Ba<sub>4</sub>ZnAg<sub>2</sub>Al in C2, no. 5; r²SCAN; formation energy -0.2 eV/atom
C<sub>10</sub>H<sub>7</sub>F<sub>2</sub>NO<sub>3</sub>S in P-1, no. 2; LDA (remark: doubtful: it includes the strain energy of another functional's geometry); formation energy -0.4 eV/atom
AuAg<sub>2</sub>S<sub>2</sub> in I4/mmm, no. 139; vdW-DF; formation energy -0.1 eV/atom
SrCa<sub>4</sub>MgO<sub>6</sub> in C2/m, no. 12; MS2 (remark: doubtful: it includes the strain energy of another functional's geometry); formation energy -2.9 eV/atom